Computed values

Calculations on La at the Cu(111)/bcc Ta(110) coincidence interface (solute coverage 1 atom per 0.78 nm², 14:10 coincidence cell, 10.2° rotation, Ta strained 3.1% and -2.7%) with RPBE (remark: the same calculation in r2SCAN missed its lab check; an idealized interface, with no sites tried inside the Ta; the conductor would break within itself first) yield an effect of solute on work of separation, per solute atom, Rice-Wang (positive = cohesion-enhancing, negative = embrittling), Ta-side fracture surface carrying the solute of -1.37 eV.

Calculations on one adsorbed Zr atom on an Al(100) substrate with RPBE (remark: the same calculation in r2SCAN+rVV10 missed its lab check on metal adatoms) yield an adsorption energy referenced to the isolated gas-phase atom (negative if bound) of -4.530 eV.

Calculations on the band of the O-H stretch of weakly hydrogen-bonded OH bonded to In and Si (one mode per cell) at the reacting site before the step In-O-H* + HfCl4 → In-O-HfCl3* + HCl (earlier: InMe3 binds at O-H and loses Me as CH4, then H2O replaces the grafted group's Me with OH, releasing CH4 (twice)) on hydroxylated (101) face of α-cristobalite SiO2 with 4.9 OH nm⁻² present as single silanols (1.6 nm² surface cell) with r2SCAN+rVV10 (remark: such values missed their lab check in r2SCAN+rVV10) yield a harmonic frequency of 3589 cm⁻¹ and a harmonic frequency with H replaced by D of 2613 cm⁻¹.

With CCSD(T) with a fixed core hole on r2SCAN+rVV10 geometries, we obtain for a P atom (bonded to 5 F) of gaseous phosphorus pentafluoride (PF5) (isolated molecule) a P 2p3/2 CLS relative to P coordinated to 3 H in an isolated PH3 molecule of 7.43 eV.